compound & case & functional & remark & aluminum 2p3/2 core-electron binding energy shift (ΔCEBE) from the same level in the substrate [eV] & initial-state Al 2p3/2 chemical shift referenced to the substrate signal [eV] \\
\hline
hydroxylated (0001) surface of α-Al$_2$O$_3$ with a bridging OH density of 15.3 nm⁻² & Al atom (in C3H7AlO; bonded to O, and to 3 O of the surface) of the adsorbed product of the step O-H* + O-AlMe(OiPr)* → (O)2Al(OiPr)* + CH4 (earlier: AlMe2(OiPr) monomer binds at O-H and loses Me as CH4), coverage = 0.73/nm2 & r2SCAN ΔSCF on r2SCAN+rVV10 geometries & its lab check passed, but had no case like this; the product may have lower forms & -0.18 & -0.61 \\